{"formula": "clean (111) surface of copper", "case": "tricarbonyl(1,3-cyclohexadiene)ruthenium adsorbed, 0.88 nm² periodic slab model", "xc": "r2SCAN+rVV10", "remark": "a lower, reacted state exists", "d_min(C_molecule–Cu_surface) [Å]": 1.94, "d_min(Ru_molecule–Cu_surface) [Å]": 2.71, "Δd_max(Ru–C)/d0 upon adsorption [%]": 13, "Bader charge of the adsorbate [e]": -0.35}